substitutional W on an Ga site near the amorphous SiO2/amorphous InGaZnO4 interface, depth in a-InGaZnO4 = 6.1 Å, relative to interface 1 | HSE06 (remark: one site in one model; shallow levels aren't counted; includes a wider rearrangement of the stack) | stable charge across the gap of amorphous InGaZnO4: 3 e
W_Ga with added H near the a-Al2O3/a-InGaZnO4 interface, depth in a-InGaZnO4 = 6.7 Å, relative to interface 1 | HSE06 (remark: one site in one model; shallow levels aren't counted; includes a wider rearrangement of the stack) | stable charge across the gap of amorphous InGaZnO4: 4 e
O vacancy near the amorphous HfO2/amorphous InGaZnO4 interface, 5.7 Å deep in the a-HfO2 layer measured from interface 1, bonded to 3 Hf | r²SCAN (remark: one site in one model; shallow levels aren't counted; a lower structure may be missing) | stable charge across the gap of amorphous InGaZnO4: 2 e